monoclinic Cs₂UMo₃O₁₂ [P2/c, no. 13] / r2SCAN+U / electron effective mass for density of states calculations: 1.3 m_0 / effective density of states at the conduction band edge at 300 K: 3.7e+19 cm⁻³ / E(next same-spin CB) − E(lowest CB): 0.00 eV / energy separation to the opposite-spin conduction band minimum: 0.10 eV / hole eff. mass: 1.4 m_0 / hole DOS effective mass: 1.9 m_0
triclinic Li₅Nb₆O₁₈ [P1, no. 1] / r2SCAN meta-GGA / electron effective mass for density of states calculations: 8.5 m_0 / effective density of states at the conduction band edge at 300 K: 6.2e+20 cm⁻³ / E(next same-spin CB) − E(lowest CB): 0.03 eV / energy separation to the opposite-spin conduction band minimum: 2.59 eV / hole eff. mass: 22 m_0 / hole DOS effective mass: 11 m_0
monoclinic C₁₂H₉F₆N₄P [P2₁, no. 4] / r2SCAN+rVV10 / electron effective mass for density of states calculations: 3.8 m_0 / effective density of states at the conduction band edge at 300 K: 1.9e+20 cm⁻³ / spacing of the two lowest CBs: 0.04 eV / hole eff. mass: 22 m_0 / hole DOS effective mass: 12 m_0 / effective DOS Nv (T = 300 K): 1e+21 cm⁻³
monoclinic K₂RuBr₂F₄ [C2/m, no. 12] / r2SCAN meta-GGA / electron effective mass for density of states calculations: 6.5 m_0 / effective density of states at the conduction band edge at 300 K: 4.2e+20 cm⁻³ / E(next same-spin CB) − E(lowest CB): 0.28 eV / energy separation to the opposite-spin conduction band minimum: 1.06 eV / hole eff. mass: 3.5 m_0 / hole DOS effective mass: 2.5 m_0
rhombohedral KTlPb₂Br₆ [R3, no. 146] / r2SCAN+rVV10 / electron effective mass for density of states calculations: 2.7 m_0 / effective density of states at the conduction band edge at 300 K: 1.1e+20 cm⁻³ / spacing of the two lowest CBs: 0.00 eV / hole eff. mass: 0.50 m_0 / hole DOS effective mass: 0.48 m_0 / effective DOS Nv (T = 300 K): 8.3e+18 cm⁻³
Sr2TiVO6 [C2/m] / r2SCAN+U / electron effective mass for density of states calculations: 1.4 m_0 / effective density of states at the conduction band edge at 300 K: 4.1e+19 cm⁻³ / E(next same-spin CB) − E(lowest CB): 0.00 eV / hole eff. mass: 3.8 m_0 / hole DOS effective mass: 4.5 m_0 / effective DOS Nv (T = 300 K): 2.4e+20 cm⁻³
trigonal BaNb₂O₆ [P3̄1m, no. 162] / r2SCAN meta-GGA / electron effective mass for density of states calculations: 8.1 m_0 / effective density of states at the conduction band edge at 300 K: 5.8e+20 cm⁻³ / spacing of the two lowest CBs: 0.25 eV / hole eff. mass: 1.3 m_0 / hole DOS effective mass: 1.2 m_0 / effective DOS Nv (T = 300 K): 3.3e+19 cm⁻³
orthorhombic K₂S₃ [Cmc2₁, no. 36] / r2SCAN+rVV10 / electron effective mass for density of states calculations: 0.96 m_0 / effective density of states at the conduction band edge at 300 K: 2.4e+19 cm⁻³ / spacing of the two lowest CBs: 1.09 eV / hole eff. mass: 3.6 m_0 / hole DOS effective mass: 5.8 m_0 / effective DOS Nv (T = 300 K): 3.5e+20 cm⁻³
Sr2SnS4 [P21/m] / r2SCAN+rVV10 / electron effective mass for density of states calculations: 0.53 m_0 / effective density of states at the conduction band edge at 300 K: 9.6e+18 cm⁻³ / spacing of the two lowest CBs: 0.25 eV / hole eff. mass: 0.81 m_0 / hole DOS effective mass: 1.5 m_0 / effective DOS Nv (T = 300 K): 4.4e+19 cm⁻³
orthorhombic CaAl₂S₄ [Fddd, no. 70] / r2SCAN meta-GGA / electron effective mass for density of states calculations: 0.79 m_0 / effective density of states at the conduction band edge at 300 K: 1.8e+19 cm⁻³ / spacing of the two lowest CBs: 0.16 eV / hole eff. mass: 0.98 m_0 / hole DOS effective mass: 1.9 m_0 / effective DOS Nv (T = 300 K): 6.3e+19 cm⁻³
monoclinic TlSmSiSe₄ [P2₁/m, no. 11] / r2SCAN+rVV10 / electron effective mass for density of states calculations: 0.95 m_0 / effective density of states at the conduction band edge at 300 K: 2.3e+19 cm⁻³ / spacing of the two lowest CBs: 0.36 eV / hole eff. mass: 0.93 m_0 / hole DOS effective mass: 1.2 m_0 / effective DOS Nv (T = 300 K): 3.3e+19 cm⁻³
trigonal Li₂UCl₆ [P3̄1m, no. 162] / r2SCAN+U / electron effective mass for density of states calculations: 17 m_0 / effective density of states at the conduction band edge at 300 K: 1.8e+21 cm⁻³ / E(next same-spin CB) − E(lowest CB): 0.00 eV / energy separation to the opposite-spin conduction band minimum: 0.95 eV / hole eff. mass: 7.0 m_0 / hole DOS effective mass: 5.7 m_0
monoclinic K₂Co(SeO₃)₂ [C2/m, no. 12] / r2SCAN+U / electron effective mass for density of states calculations: 21 m_0 / effective density of states at the conduction band edge at 300 K: 2.5e+21 cm⁻³ / E(next same-spin CB) − E(lowest CB): 0.73 eV / hole eff. mass: 16 m_0 / hole DOS effective mass: 15 m_0 / effective DOS Nv (T = 300 K): 1.4e+21 cm⁻³
Fe4OF6 [C2/c] / r2SCAN+U / electron effective mass for density of states calculations: 0.57 m_0 / effective density of states at the conduction band edge at 300 K: 1.1e+19 cm⁻³ / E(next same-spin CB) − E(lowest CB): 0.86 eV / hole DOS effective mass: 42 m_0 / effective DOS Nv (T = 300 K): 6.8e+21 cm⁻³ / energy separation to the next valence band of the same spin: 0.00 eV
cubic InMo₄Se₈ [F4̄3m, no. 216] / r2SCAN meta-GGA / electron effective mass for density of states calculations: 9.0 m_0 / effective density of states at the conduction band edge at 300 K: 6.7e+20 cm⁻³ / E(next same-spin CB) − E(lowest CB): 0.70 eV / energy separation to the opposite-spin conduction band minimum: 0.62 eV / hole eff. mass: 7.8 m_0 / hole DOS effective mass: 7.8 m_0
rhombohedral TlTbSe₂ [R3̄m, no. 166] / r2SCAN+rVV10 / electron effective mass for density of states calculations: 3.4 m_0 / effective density of states at the conduction band edge at 300 K: 1.6e+20 cm⁻³ / spacing of the two lowest CBs: 0.12 eV / hole eff. mass: 0.28 m_0 / hole DOS effective mass: 0.30 m_0 / effective DOS Nv (T = 300 K): 4.2e+18 cm⁻³
BiB3S6 [P1] / r2SCAN meta-GGA / electron effective mass for density of states calculations: 1.7 m_0 / effective density of states at the conduction band edge at 300 K: 5.4e+19 cm⁻³ / spacing of the two lowest CBs: 1.16 eV / hole eff. mass: 1.3 m_0 / hole DOS effective mass: 1.9 m_0 / effective DOS Nv (T = 300 K): 6.6e+19 cm⁻³
cubic Rb₂PbMnCl₆ [Fm3̄m, no. 225] / r2SCAN+U+rVV10 / electron effective mass for density of states calculations: 1.4 m_0 / effective density of states at the conduction band edge at 300 K: 4e+19 cm⁻³ / E(next same-spin CB) − E(lowest CB): 0.34 eV / hole eff. mass: 1.4 m_0 / hole DOS effective mass: 2.8 m_0 / effective DOS Nv (T = 300 K): 1.2e+20 cm⁻³
rhombohedral KTlAg₂Br₆ [R3, no. 146] / r2SCAN+rVV10 / electron effective mass for density of states calculations: 0.49 m_0 / effective density of states at the conduction band edge at 300 K: 8.7e+18 cm⁻³ / spacing of the two lowest CBs: 2.46 eV / hole eff. mass: 1.6 m_0 / hole DOS effective mass: 4.7 m_0 / effective DOS Nv (T = 300 K): 2.6e+20 cm⁻³
tetragonal Ba₁₁(CN₂)₂N₆ [P4₂/mnm, no. 136] / r2SCAN meta-GGA / electron effective mass for density of states calculations: 0.64 m_0 / effective density of states at the conduction band edge at 300 K: 1.3e+19 cm⁻³ / spacing of the two lowest CBs: 0.12 eV / hole eff. mass: 3.7 m_0 / hole DOS effective mass: 5.9 m_0 / effective DOS Nv (T = 300 K): 3.6e+20 cm⁻³
K3GdBr6 [C2] / r2SCAN+rVV10 / electron effective mass for density of states calculations: 26 m_0 / effective density of states at the conduction band edge at 300 K: 3.4e+21 cm⁻³ / E(next same-spin CB) − E(lowest CB): 0.05 eV / energy separation to the opposite-spin conduction band minimum: 1.08 eV / hole eff. mass: 5.5 m_0 / hole DOS effective mass: 5.3 m_0
triclinic C₁₄H₁₂Cl₂O₂ [P1̄, no. 2] / r2SCAN+rVV10 / electron effective mass for density of states calculations: 6.2 m_0 / effective density of states at the conduction band edge at 300 K: 3.9e+20 cm⁻³ / spacing of the two lowest CBs: 0.03 eV / hole eff. mass: 3.0 m_0 / hole DOS effective mass: 5.4 m_0 / effective DOS Nv (T = 300 K): 3.2e+20 cm⁻³
monoclinic TlCa₂PuCl₈ [P2/m, no. 10] / r2SCAN+rVV10 / electron effective mass for density of states calculations: 11 m_0 / effective density of states at the conduction band edge at 300 K: 9.3e+20 cm⁻³ / E(next same-spin CB) − E(lowest CB): 0.00 eV / energy separation to the opposite-spin conduction band minimum: 1.62 eV / hole DOS effective mass: 15 m_0 / effective DOS Nv (T = 300 K): 1.5e+21 cm⁻³
orthorhombic KLiHfO₃ [Cmcm, no. 63] / r2SCAN meta-GGA / electron effective mass for density of states calculations: 2.6 m_0 / effective density of states at the conduction band edge at 300 K: 1e+20 cm⁻³ / spacing of the two lowest CBs: 1.10 eV / hole eff. mass: 4.0 m_0 / hole DOS effective mass: 12 m_0 / effective DOS Nv (T = 300 K): 9.8e+20 cm⁻³